Calculated properties

crystal & space group & system & method & remark & result \\
\hline
a single Sb adatom on Si(111), with one F on each top Si atom & - & - & transition-state theory on rev-vdW-DF2 & the same calculation in r2SCAN+rVV10 missed its lab check on barriers; the adatom is metastable, as it's lower once it enters or rearranges the surface; an idealized termination; the prefactor is assumed, and may be tenfold off; only a scale, as the barrier is under 3 kT & rate per path of hopping in the easiest direction (25 °C) 3.9e+12 s⁻¹; rate per path of hopping in the easiest direction (100 °C) 5.4e+12 s⁻¹; rate per path of hopping in the easiest direction (250 °C) 8.4e+12 s⁻¹; rate per path of hopping in the easiest direction (400 °C) 1.1e+13 s⁻¹ \\
SiH$_{3}$–H bond-breaking step SiH$_{4}$* → SiH$_{3}$* + H* on Si-terminated Mo$_{3}$Si(110) with 3.7 PF$_{3}$ nm⁻² preadsorbed & - & 1.35 nm² surface supercell & harmonic transition-state theory on RPBE//rev-vdW-DF2 & the layer rearranges into a higher form than its reference, and a lower one may exist & log10 of the forward rate constant in s⁻¹ (200 °C) 11.7; log10 of the forward rate constant in s⁻¹ (300 °C) 12.0; log10 of the forward rate constant in s⁻¹ (400 °C) 12.2; log10 of the backward rate constant in s⁻¹ (300 °C, per site at unit coverages) 12.0; log10 of the reaction probability per collision from the gas (300 °C, if the layer doesn't block it) -3.6 \\
amorphous In-Zn oxide (In:Zn = 1:3) & - & In atom (bonded to 5 O; 3.80 Å from the defect) at an O vacancy with one H 3.5 Å away (charge -1; as H on metal; the missing O was bonded to 1 In and 3 Zn; the metals nearest to the vacant site are Zn at 1.5 Å, Zn at 2.0 Å, Zn at 2.1 Å, In at 2.1 Å and In at 3.5 Å) & LAK on r2SCAN geometries & such values missed their lab check, which had only other elements; a learned potential made the glass; it may ionize in a larger cell; metals trap two of the electrons, and in HSE06 such forms are almost never as stable as charge +1 & quadrupole coupling C_Q of ¹¹⁵In 227 MHz \\
fluorinated α-Al2O3(0001), with 15.3 bridging F per nm², then modified (O replaced by 2 F: 2.2 per nm²) & - & recoil ejection of AlF from the surface, outward-normal kick to AlF (4× Al-F surface bonds, Al at −1.34 Å relative to the highest atom), 1.37 nm² cell area, 0 K, one trajectory, 13.36 eV recoil, fragment comprising the kicked atoms and ligands that remained bound to them, less any that dissociated & r2SCAN molecular dynamics & - & rise of the departing fragment (at 77.43 fs) 3.55 Å; rise of the departing fragment (at 97.37 fs) 4.05 Å; rise of the departing fragment (at 118.1 fs) 4.54 Å \\
a-In-Zn-O (cation ratio In:Zn = 5:1) & - & O atom (bonded to 3 In; 3.92 Å from the defect) at interstitial H (charge -1; as H on metal; nearest metals In at 1.8 Å, In at 2.2 Å, In at 2.8 Å, In at 3.0 Å and In at 3.3 Å) & r2SCAN & such values missed their lab check; a learned potential made the glass; the structure isn't a minimum in HSE06; usually not the lowest form at this charge & quadrupole coupling C_Q of ¹⁷O 2.84 MHz; field-gradient asymmetry η 0.79 \\
GaAs & F$\bar{4}$3m & Ti substituting for Ga at the Ga core of a 30° Shockley partial, Burgers vector 1/6⟨112⟩, line along ⟨110⟩, glide plane (111), core structure: glide set, with its core atoms paired along the line, one defect per 16.0 Å of line & HSE06 on r2SCAN geometries & the same calculation in r2SCAN missed its lab check in Si & binding energy to the dislocation (positive if they attract, charge 0) 0.41 eV; binding energy to the dislocation (positive if they attract, charge +1) 0.54 eV \\
hydroxylated wz-ZnO(0001) (5.6 μ-OH nm⁻²) & - & F atom (bonded to B) of intact adsorbed BF3, adsorption density 0.92 nm⁻² & r2SCAN on r2SCAN+rVV10 geometries & the slab has an unscreened polarization field; a bond of the surface opens & Bader charge of F (ground state) -0.84 e; Bader charge of F (with the core hole, counting its charge) 0.01 e; adsorbate's gain of Bader electrons with the core hole (which overstates the charge transfer) 0.14 \\
δ-ZnCl$_{2}$ (100) slab & - & reaction ZnI* + Cl* → Zn vacancy + ZnClI(g) at a top Zn atom (originally bonded to 4 Cl), surface unit cell of 1.82 nm² & RPBE//r2SCAN+rVV10 & not checked against measurements & desorption energy of the etch product 1.08 eV \\
surface-fluorinated bixbyite In$_{2}$O$_{3}$(111) (F coverage: 3.4 atoms/nm²) & - & reaction In* + 3 F* + NH3(g) → In vacancy + InF2(NH2)(g) + HF(g) at a top In atom (originally bonded to 3 O and 3 F), surface unit cell of 1.78 nm² & HSE06-D3(BJ)//r2SCAN+rVV10 & r2SCAN+rVV10 missed its lab check on which materials etch & overall reaction energy per atom removed 6.43 eV \\
H$_{3}$PO$_{4}$-aided attack of water that breaks the Ge–Ge bond of the Ge cluster model Ge(GeH$_{3}$)$_{3}$-GeH$_{3}$ in the aqueous phase & - & direct reaction in 1 M etchant without forming an adduct, 3 extra explicit solvent waters & PBE0-D3(BJ)/SMD//B3LYP-D4 & this method missed its lab check; a structure keeps a stray imaginary mode & Gibbs energy of the product complex relative to the separated reactants (25 °C) 67.4 kJ/mol \\
amorphous Ga-Zn oxide (Ga:Zn = 5:1) & - & Ga atom (bonded to 4 O; to 5 O without the defect; 2.18 Å from the defect) at an O vacancy (charge +2; the missing O was bonded to 3 Ga; nearest metals Ga at 2.2 Å, Ga at 2.5 Å, Ga at 2.6 Å, Ga at 3.1 Å and Zn at 3.1 Å) & LAK on r2SCAN geometries & such values missed their lab check; a learned potential made the glass & quadrupole coupling C_Q of ⁷¹Ga -29.6 MHz \\
the gas-phase dissociative ionization e⁻ + PMe2(NHtBu) → PMe2⁺ + NHtBu + 2 e⁻ & - & - & CCSD(T)//ωB97X-D3(BJ) & not checked against measurements & thermochemical threshold energy at 0 K 11.21 eV \\
Ni$_{3}$Sn$_{4}$ & C2/m & - & r2SCAN+SOC & not checked against measurements & electron-phonon coupling constant λ 0.267; transport electron-phonon coupling constant λ_tr (xx, along a) 0.276; transport electron-phonon coupling constant λ_tr (yy, along b) 0.275; transport electron-phonon coupling constant λ_tr (zz) 0.280; logarithmic average phonon energy ω_log 14.2 meV \\
antipolar orthorhombic Pbca Hf$_{0.5}$Zr$_{0.5}$O$_{2}$ with cation fractions of 6.25% strontium and 6.25% tungsten & - & stress-free, Hf$_{14}$Zr$_{14}$Sr$_{2}$W$_{2}$O$_{64}$ SQS supercell, one configuration & PBEsol & not checked against measurements & shortest edge of the pseudocubic cell 5.037 Å; middle edge of the pseudocubic cell 5.090 Å; longest edge of the pseudocubic cell 5.240 Å \\
a-Ga-Zn-O (cation ratio Ga:Zn = 1:2) & - & Zn atom (bonded to 4 O; 3.07 Å from the defect) at an O vacancy holding two H (charge 0; as two H on metals; the missing O was bonded to 1 Ga and 3 Zn; nearest metals Ga at 1.8 Å, Zn at 2.1 Å, Zn at 2.2 Å, Zn at 3.1 Å and Zn at 3.2 Å) & HSE06 on r2SCAN geometries & such values missed their lab check; a learned potential made the glass; includes a lasting rearrangement of the glass & quadrupole coupling C_Q of ⁶⁷Zn 12.9 MHz \\
diamond(001)-2×1 with the rest of the surface covered by H & - & reaction PH2* → PH* + H* (decomposition of an adsorbed fragment; the group's H moves to a surface C atom that is bonded to its site) at the two atoms of one dimer (C-PH2 and bare C), surface cell area 1.01 nm² & transition-state theory on rev-vdW-DF2//r2SCAN+rVV10 & r2SCAN+rVV10 missed its lab check on barriers & log10 of the rate constant of crossing the barrier in s⁻¹ (700 °C) 10.4; log10 of the rate constant of crossing the barrier in s⁻¹ (900 °C) 10.9; log10 of the rate constant of crossing the barrier in s⁻¹ (1100 °C) 11.2 \\